{"compound": "monoclinic HfO2", "system": "substitutional N on the O site, on O bonded to 3 Hf at 2.08 Å on average, magnetization 1 μB per cell at charge +6 and 0 μB per cell at charge +5, not the lowest-energy form at charge +5", "method": "HSE06", "remark": "it has rearranged away from the named sites; an unsure charge correction", "mass-weighted structural difference ΔQ = (Σ mi ΔR_i²)^½ between charge states +6 and +5 [amu^½ Å]": 3.59, "maximum displacement of any atom between the q = +6 and q = +5 geometries [angstrom]": 0.41}
{"compound": "4H-SiC", "space_group": "P63mc", "system": "N-H pair (N_C–H_i), C(k) site, total magnetization 0 μ_B (q = +2) and 1 μ_B (q = +1)", "method": "HSE06", "remark": "it has rearranged away from the named sites; one charge is never the lowest (negative U); the pair isn't bound at some charges", "mass-weighted structural difference ΔQ = (Σ mi ΔR_i²)^½ between charge states +2 and +1 [amu^½ Å]": 1.69, "maximum displacement of any atom between the q = +2 and q = +1 geometries [angstrom]": 1.17}
{"compound": "zircon-type HfSiO4", "system": "Hf vacancy, total magnetic moment 1 μB for q = -3 and 0 μB for q = -4", "method": "r2SCAN", "remark": "one charge is never the lowest (negative U); less sure for a partly filled level", "mass-weighted structural difference ΔQ = (Σ mi ΔR_i²)^½ between charge states -3 and -4 [amu^½ Å]": 1.49, "maximum displacement of any atom between the q = -3 and q = -4 geometries [angstrom]": 0.05}
{"compound": "AlN (aluminum nitride)", "system": "substitutional B on the Al site, total magnetic moment 1 μB for q = +1 and 0 μB for q = 0", "method": "HISS", "mass-weighted structural difference ΔQ = (Σ mi ΔR_i²)^½ between charge states +1 and 0 [amu^½ Å]": 3.17, "maximum displacement of any atom between the q = +1 and q = 0 geometries [angstrom]": 0.52}
{"compound": "α-Al2O3", "space_group": "R-3c", "system": "interstitial Au, net spin 0 μB at charge +1 and 1 μB at charge 0, in a metastable form at charge 0", "method": "HISS", "remark": "one charge is never the lowest (negative U); it has rearranged away from the named sites", "mass-weighted structural difference ΔQ = (Σ mi ΔR_i²)^½ between charge states +1 and 0 [amu^½ Å]": 4.48, "maximum displacement of any atom between the q = +1 and q = 0 geometries [angstrom]": 0.46}
{"compound": "interstitial O near the interface of amorphous Al2O3 on bixbyite In2O3(001)", "system": "1.9 Å into the amorphous Al2O3 from interface 2, bonded to 2 Al + 1 In at charge +2, bonded to 4 Al at charge -2", "method": "HSE06", "remark": "one site in one model; the glass itself may hold the carrier; the defect moves or rebonds away from this site; its depth differs with its charge; a lower state of another sort isn't counted; this method missed its lab check; includes rebonding", "mass-weighted atomic displacement on charge capture or emission, ΔQ (+2/+1) [amu^½ Å]": 9.2}
{"compound": "β-Si3N4", "system": "Ge-vacancy pair (Ge_Si–V_N), on N bonded to 3 Si at 1.74 Å on average, magnetization 1 μB per cell at charge -2 and 0 μB per cell at charge -3, not the lowest-energy form at charge -3", "method": "HISS", "mass-weighted structural difference ΔQ = (Σ mi ΔR_i²)^½ between charge states -2 and -3 [amu^½ Å]": 2.35, "maximum displacement of any atom between the q = -2 and q = -3 geometries [angstrom]": 0.25}
{"compound": "InGaZnO4 (indium gallium zinc oxide)", "space_group": "P2/m", "system": "substitutional Mn on the Ga site, ordered cation arrangement, net magnetization 4 μB (q = 0), 5 μB (q = -1)", "method": "HSE06", "mass-weighted structural difference ΔQ = (Σ mi ΔR_i²)^½ between charge states 0 and -1 [amu^½ Å]": 2.64, "maximum displacement of any atom between the q = 0 and q = -1 geometries [angstrom]": 0.26}
{"compound": "wurtzite GaN", "space_group": "P63mc", "system": "Pt on Ga's site, net spin 1 μB at charge +2 and 2 μB at charge +1", "method": "r2SCAN", "mass-weighted structural difference ΔQ = (Σ mi ΔR_i²)^½ between charge states +2 and +1 [amu^½ Å]": 2.07, "maximum displacement of any atom between the q = +2 and q = +1 geometries [angstrom]": 0.12}
{"compound": "Ge", "system": "Rh on a lattice site, total magnetic moment 0 μB for q = +1 and 1 μB for q = 0", "method": "HSE06", "mass-weighted structural difference ΔQ = (Σ mi ΔR_i²)^½ between charge states +1 and 0 [amu^½ Å]": 3.29, "maximum displacement of any atom between the q = +1 and q = 0 geometries [angstrom]": 0.14}
{"compound": "Si", "system": "C-H pair (C_i–H_i), total magnetic moment 1 μB for q = 0 and 0 μB for q = -1", "method": "DD-r²SCAN", "mass-weighted structural difference ΔQ = (Σ mi ΔR_i²)^½ between charge states 0 and -1 [amu^½ Å]": 2.42, "maximum displacement of any atom between the q = 0 and q = -1 geometries [angstrom]": 0.32}
{"compound": "beta-Ga2O3", "space_group": "C2/m", "system": "substitutional C on the O site, 3-fold Ga-coordinated O site, mean distance 1.87 Å, total magnetic moment 1 μB for q = +1 and 0 μB for q = 0", "method": "HSE06", "remark": "one charge is never the lowest (negative U)", "mass-weighted structural difference ΔQ = (Σ mi ΔR_i²)^½ between charge states +1 and 0 [amu^½ Å]": 2.41, "maximum displacement of any atom between the q = +1 and q = 0 geometries [angstrom]": 0.19}
{"compound": "interstitial oxygen near the interface between amorphous Al2O3 and the underlying amorphous InGaZnO4", "system": "within amorphous InGaZnO4, 0.5 Å off interface 1, attached to 1 O in charge state q = +2, to 2 Ga and 1 Zn in charge state q = -2", "method": "HSE06", "remark": "one site in one model; includes a wider rearrangement of the stack; the defect moves or rebonds away from this site; not converged with the cell's size; this method missed its lab check; includes rebonding", "mass-weighted atomic displacement on charge capture or emission, ΔQ (0/-2) [amu^½ Å]": 21.9}
{"compound": "α-quartz SiO2", "space_group": "P3221", "system": "interstitial Na, net spin 1 μB at charge 0 and 0 μB at charge -1, in a metastable form at charge 0", "method": "DD-r²SCAN", "remark": "one charge is never the lowest (negative U)", "mass-weighted structural difference ΔQ = (Σ mi ΔR_i²)^½ between charge states 0 and -1 [amu^½ Å]": 8.05, "maximum displacement of any atom between the q = 0 and q = -1 geometries [angstrom]": 0.55}
{"compound": "GaAs (gallium arsenide)", "system": "substitutional Pt on the Ga site, total magnetic moment 1 μB for q = 0 and 0 μB for q = -1", "method": "HISS", "remark": "the spin is unsure", "mass-weighted structural difference ΔQ = (Σ mi ΔR_i²)^½ between charge states 0 and -1 [amu^½ Å]": 3.86, "maximum displacement of any atom between the q = 0 and q = -1 geometries [angstrom]": 0.18}
{"compound": "interstitial hydrogen near the interface between amorphous SiO2 and the underlying amorphous InGaZnO4", "system": "within amorphous InGaZnO4, 6.0 Å off interface 2, attached to 1 O in charge state q = +1, to 1 In and 1 Zn in charge state q = -1", "method": "HSE06", "remark": "one site in one model; one charge is only metastable; not converged with the cell's size; this method missed its lab check; includes rebonding", "mass-weighted atomic displacement on charge capture or emission, ΔQ (+1/-1) [amu^½ Å]": 16.4}
{"compound": "O vacancy near the SiO2/Si3N4 interface", "system": "distance to interface 2 = 0.2 Å, in a-SiO2, Si coordination number 2", "method": "HSE06", "remark": "one site in one model; the defect moves or rebonds away from this site; this method missed its lab check; includes rebonding", "mass-weighted atomic displacement on charge capture or emission, ΔQ (+2/0) [amu^½ Å]": 11.3}